DFT results

At the r2SCAN meta-GGA level, TiMnB4 (space group Pbam) shows an E_f of -0.6 eV atom⁻¹.
At the r2SCAN meta-GGA level, Ti₂AlAgO₆ (space group P31m) shows an E_f of -2.8 eV atom⁻¹.
At the r2SCAN meta-GGA level, LaAl2 (space group Cmmm) shows an E_f of -0.5 eV atom⁻¹. When LaAl2 (Fd-3m) is measured, the formation enthalpy is -36 kcal/mol (298 K).
According to r2SCAN meta-GGA, Y₅B (space group P2/c) has an E_f of -0.1 eV atom⁻¹.
According to r2SCAN meta-GGA, WSrBS₅ (space group Pc) has an E_f of -1.0 eV atom⁻¹.
At the r2SCAN+U level, ZrCrCoO₅ (space group P-1) shows an E_f of -2.5 eV atom⁻¹.
At the r2SCAN meta-GGA level, Zn₂Fe₅V₃ (space group Cmmm) shows an E_f of 0.0 eV atom⁻¹.
According to r2SCAN meta-GGA, Rh₃ScO₆ (space group Pc) has an E_f of -1.6 eV atom⁻¹.